Computed values

When a (110)-oriented film of TlHg (approximately 11 Å thick, with Mg on the outermost Hg sites) is calculated with HSE03, the theoretical energy band gap is 0.0 eV.